Relaxed structures from a DFT study of Be on Ga's site next to S on O's site in Ga2O3 (C2/m); at a 4-fold site of Ga and a 3-fold site of O

They can include metastable forms, forms that only their symmetry keeps from distorting, and reference structures, such as a clean host or a free molecule. Many lattices were held, and may come from another functional. Learned potentials proposed many of the starting structures, and made any amorphous part.

A supercell with the defect (1 Be, 31 Ga, 47 O and 1 S atoms, charge -1), relaxed in r2SCAN:
80
Lattice="-7.5171 -1.5199 5.6388 -6.1283 7.5996 -0.0022 -4.7395 -7.5996 -5.6432" pbc="T T T"
O -8.831 -3.064 -5.284
Ga -6.915 -6.087 -4.599
Ga -6.927 -3.077 -4.595
O -5.003 -6.077 -4.275
O -11.142 -1.505 -4.272
Ga -3.976 -4.573 -3.979
Ga -10.159 -3.028 -3.976
Ga -10.114 0.015 -3.976
O -7.276 -7.604 -3.447
O -7.284 -4.576 -3.428
O -7.292 -1.568 -3.447
S -7.659 1.518 -3.229
O -9.671 -6.085 -2.23
O -9.694 -3.036 -2.201
O -3.596 -1.484 -2.197
O -9.804 -0.035 -2.165
O -9.802 3.098 -2.169
Ga -6.785 -4.508 -1.663
Ga -12.973 -3.05 -1.695
Ga -6.828 -1.383 -1.67
Ga -12.926 0.019 -1.679
Ga -6.829 4.429 -1.684
O -11.976 -4.565 -1.401
O -5.862 -2.947 -1.357
O -11.988 -1.536 -1.363
O -11.953 1.547 -1.353
O -5.881 0.148 -1.292
Be -6.734 1.524 -1.307
O -5.882 2.901 -1.295
Ga -10.045 -7.613 -1.084
Ga -10.063 -4.561 -1.08
Ga -3.951 -2.998 -1.025
Ga -10.078 -1.53 -1.015
Ga -3.974 0.031 -1.043
Ga -10.004 1.53 -1.036
O -8.15 -4.535 -0.373
O -14.294 -3.072 -0.373
O -8.171 -1.494 -0.356
O -14.29 -0.004 -0.402
O -2.035 -0.007 -0.358
O -8.167 4.558 -0.368
O -8.095 1.527 -0.316
O -10.25 -6.03 0.259
O -10.221 -3.032 0.348
O -16.385 -1.587 0.265
O -4.09 -1.504 0.355
O -10.232 0.014 0.375
O -4.069 1.517 0.375
O -10.219 3.048 0.363
Ga -8.324 -3.007 1.037
Ga -14.445 -1.591 0.979
Ga -8.331 0.031 1.038
Ga -14.447 1.587 0.976
Ga -8.318 3.026 1.023
Ga -8.309 6.082 1.02
O -12.527 -4.578 1.363
O -6.414 -3.043 1.374
O -12.545 -1.529 1.37
O -6.424 -0.001 1.418
O -12.553 1.528 1.381
O -6.42 3.051 1.418
Ga -11.55 -3.05 1.662
Ga -5.424 -1.52 1.655
Ga -11.57 0.002 1.684
Ga -5.425 1.524 1.652
Ga -11.543 3.037 1.665
O -8.704 -4.515 2.186
O -8.692 -1.505 2.198
O -8.711 1.53 2.222
O -8.697 4.563 2.177
O -11.047 0.005 3.44
O -11.105 3.01 3.445
O -11.066 6.05 3.416
Ga -8.222 -1.57 3.971
Ga -8.221 1.495 3.984
O -13.38 4.482 4.232
O -7.224 -0.034 4.251
Ga -11.494 1.493 4.606
Ga -11.479 4.531 4.581
O -9.552 1.507 5.294

A supercell with the defect (1 Be, 31 Ga, 47 O and 1 S atoms, charge -1), relaxed in HSE06:
80
Lattice="-7.5171 -1.5199 5.6388 -6.1283 7.5996 -0.0022 -4.7395 -7.5996 -5.6432" pbc="T T T"
O -8.829 -3.066 -5.275
Ga -6.911 -6.088 -4.599
Ga -6.923 -3.079 -4.592
O -4.995 -6.078 -4.276
O -11.135 -1.506 -4.274
Ga -3.979 -4.573 -3.978
Ga -10.163 -3.029 -3.977
Ga -10.116 0.015 -3.976
O -7.253 -7.603 -3.447
O -7.26 -4.577 -3.426
O -7.268 -1.569 -3.446
S -7.655 1.518 -3.233
O -9.696 -6.085 -2.234
O -9.717 -3.037 -2.201
O -3.619 -1.482 -2.2
O -9.815 -0.034 -2.166
O -9.815 3.096 -2.17
Ga -6.779 -4.51 -1.66
Ga -12.966 -3.047 -1.693
Ga -6.824 -1.385 -1.667
Ga -12.922 0.02 -1.678
Ga -6.827 4.43 -1.681
O -11.982 -4.563 -1.396
O -5.866 -2.95 -1.353
O -11.992 -1.533 -1.36
O -5.886 0.145 -1.293
O -11.957 1.546 -1.35
Be -6.74 1.523 -1.31
O -5.888 2.903 -1.295
Ga -10.048 -7.613 -1.088
Ga -10.068 -4.563 -1.081
Ga -3.953 -2.998 -1.027
Ga -10.079 -1.529 -1.015
Ga -3.98 0.033 -1.047
Ga -10.003 1.53 -1.039
O -8.151 -4.537 -0.381
O -14.294 -3.069 -0.381
O -8.172 -1.495 -0.362
O -14.294 -0.003 -0.414
O -2.036 -0.007 -0.366
O -8.17 4.558 -0.376
O -8.098 1.527 -0.317
O -10.249 -6.025 0.266
O -16.384 -1.59 0.272
O -10.219 -3.028 0.359
O -4.088 -1.505 0.363
O -10.23 0.013 0.384
O -4.069 1.516 0.381
O -10.217 3.047 0.374
Ga -8.322 -3.005 1.042
Ga -14.442 -1.596 0.976
Ga -8.328 0.031 1.041
Ga -14.444 1.593 0.973
Ga -8.315 3.025 1.027
Ga -8.304 6.082 1.021
O -12.519 -4.578 1.362
O -6.409 -3.044 1.37
O -12.541 -1.527 1.365
O -6.417 -0.002 1.41
O -12.549 1.528 1.376
O -6.413 3.051 1.412
Ga -5.43 1.522 1.647
Ga -11.556 -3.048 1.66
Ga -5.428 -1.522 1.651
Ga -11.575 0.003 1.681
Ga -11.549 3.037 1.664
O -8.68 -4.515 2.188
O -8.668 -1.505 2.201
O -8.687 1.529 2.227
O -8.672 4.564 2.18
O -11.068 0.006 3.437
O -11.13 3.011 3.445
O -11.091 6.05 3.413
Ga -8.216 -1.568 3.975
Ga -8.217 1.497 3.989
O -13.387 4.483 4.238
O -7.228 -0.032 4.257
Ga -11.501 1.492 4.605
Ga -11.485 4.533 4.581
O -9.553 1.507 5.288

A supercell with the defect (1 Be, 31 Ga, 47 O and 1 S atoms, charge -1), relaxed in PBEsol:
80
Lattice="-7.5171 -1.5199 5.6388 -6.1283 7.5996 -0.0022 -4.7395 -7.5996 -5.6432" pbc="T T T"
O -8.831 -3.063 -5.285
Ga -6.914 -6.088 -4.597
Ga -6.924 -3.077 -4.591
O -5.002 -6.077 -4.273
O -11.137 -1.503 -4.27
Ga -3.973 -4.575 -3.977
Ga -10.158 -3.027 -3.975
Ga -10.111 0.018 -3.975
O -7.282 -7.604 -3.448
O -7.291 -4.576 -3.427
O -7.297 -1.566 -3.447
S -7.68 1.518 -3.227
O -9.666 -6.085 -2.232
O -9.689 -3.036 -2.2
O -3.588 -1.484 -2.197
O -9.796 -0.035 -2.164
O -9.79 3.097 -2.168
Ga -6.784 -4.508 -1.664
Ga -12.973 -3.048 -1.696
Ga -6.828 -1.384 -1.671
Ga -12.925 0.021 -1.682
Ga -6.829 4.429 -1.685
O -11.98 -4.565 -1.4
O -5.863 -2.947 -1.359
O -11.99 -1.535 -1.363
O -11.953 1.548 -1.353
O -5.884 0.148 -1.301
Be -6.743 1.523 -1.312
O -5.886 2.9 -1.303
Ga -10.047 -7.613 -1.088
Ga -10.065 -4.562 -1.083
Ga -3.951 -2.998 -1.027
Ga -10.079 -1.531 -1.016
Ga -3.978 0.031 -1.048
Ga -10.003 1.53 -1.037
O -8.149 -4.535 -0.371
O -14.293 -3.071 -0.371
O -8.17 -1.495 -0.354
O -14.288 -0.002 -0.401
O -2.034 -0.007 -0.358
O -8.166 4.557 -0.366
O -8.095 1.527 -0.316
O -10.25 -6.031 0.257
O -10.222 -3.033 0.349
O -16.385 -1.585 0.262
O -4.09 -1.504 0.354
O -10.233 0.013 0.374
O -4.072 1.516 0.373
O -10.219 3.047 0.363
Ga -8.323 -3.008 1.042
Ga -14.443 -1.589 0.98
Ga -8.331 0.03 1.041
Ga -14.446 1.585 0.978
Ga -8.317 3.025 1.028
Ga -8.304 6.082 1.022
O -12.523 -4.579 1.366
O -6.412 -3.044 1.375
O -12.543 -1.527 1.374
O -6.422 -0.002 1.416
O -12.552 1.527 1.385
O -6.416 3.051 1.417
Ga -11.551 -3.05 1.664
Ga -5.423 -1.521 1.656
Ga -11.568 0.002 1.687
Ga -5.426 1.522 1.651
Ga -11.544 3.036 1.667
O -8.711 -4.517 2.186
O -8.697 -1.506 2.198
O -8.716 1.529 2.223
O -8.701 4.563 2.178
O -11.038 0.006 3.44
O -11.099 3.011 3.446
O -11.059 6.051 3.415
Ga -8.222 -1.57 3.97
Ga -8.222 1.496 3.985
O -13.383 4.482 4.23
O -7.227 -0.033 4.251
Ga -11.499 1.494 4.603
Ga -11.481 4.532 4.578
O -9.553 1.507 5.296

A supercell with the defect (1 Be, 31 Ga, 47 O and 1 S atoms, charge -1), relaxed in RPBE:
80
Lattice="-7.5171 -1.5199 5.6388 -6.1283 7.5996 -0.0022 -4.7395 -7.5996 -5.6432" pbc="T T T"
O -8.843 -3.064 -5.3
Ga -6.923 -6.087 -4.589
Ga -6.934 -3.074 -4.585
O -5.011 -6.076 -4.261
O -11.145 -1.502 -4.259
Ga -10.152 -3.025 -3.973
Ga -10.105 0.018 -3.975
O -7.329 -7.604 -3.438
O -7.337 -4.574 -3.42
O -7.353 -1.564 -3.442
S -7.689 1.518 -3.215
O -9.616 -6.088 -2.238
O -9.64 -3.036 -2.207
O -3.539 -1.481 -2.202
O -9.762 -0.042 -2.168
O -9.757 3.105 -2.174
Ga -6.787 -4.502 -1.666
Ga -12.982 -3.052 -1.699
Ga -6.839 -1.372 -1.677
Ga -12.928 0.023 -1.681
Ga -6.837 4.42 -1.691
O -11.972 -4.568 -1.414
O -5.858 -2.936 -1.372
O -11.986 -1.538 -1.372
O -11.946 1.552 -1.36
O -5.881 0.159 -1.315
Be -6.743 1.524 -1.322
O -5.882 2.89 -1.317
Ga -10.038 -7.613 -1.093
Ga -10.053 -4.563 -1.094
Ga -3.971 0.033 -1.056
Ga -3.946 -2.993 -1.032
Ga -10.075 -1.535 -1.02
Ga -9.991 1.531 -1.047
O -8.138 -4.535 -0.36
O -14.284 -3.072 -0.358
O -14.275 -0.003 -0.382
O -8.156 4.559 -0.356
O -8.162 -1.495 -0.343
O -2.026 -0.007 -0.346
O -8.078 1.527 -0.321
O -10.257 -6.038 0.247
O -10.232 -3.039 0.335
O -16.392 -1.58 0.253
O -4.101 -1.498 0.344
O -10.227 3.049 0.349
O -10.243 0.015 0.363
O -4.08 1.517 0.365
Ga -8.331 -3.012 1.048
Ga -14.448 -1.582 0.992
Ga -8.34 0.028 1.044
Ga -14.452 1.578 0.989
Ga -8.322 3.027 1.029
Ga -8.314 6.083 1.032
O -12.532 -4.579 1.377
O -6.418 -3.045 1.388
O -12.548 -1.53 1.392
O -6.431 -0.003 1.431
O -12.558 1.529 1.405
O -6.424 3.053 1.433
Ga -11.485 -6.094 1.661
Ga -11.543 -3.053 1.668
Ga -5.418 -1.521 1.661
Ga -11.563 0.002 1.692
Ga -5.422 1.522 1.654
Ga -11.532 3.036 1.669
O -8.766 -4.519 2.192
O -8.746 -1.508 2.203
O -8.76 1.53 2.222
O -8.751 4.562 2.182
O -10.99 0.006 3.436
O -11.046 3.01 3.44
O -11.009 6.05 3.411
Ga -8.229 -1.576 3.967
Ga -8.229 1.492 3.979
O -7.221 -0.038 4.237
O -13.375 4.475 4.214
Ga -11.491 1.494 4.595
Ga -11.47 4.531 4.57
O -9.544 1.508 5.305
